Simulation summary

Calculations on the NbO2 (100) surface (P21/c) with r2SCAN+rVV10 yield a surface energy σ of 1.27 J m⁻².

With r2SCAN+rVV10, we obtain for the (101) surface of NaAlTe2 (I-42d) a surface energy σ of 0.40 J m⁻².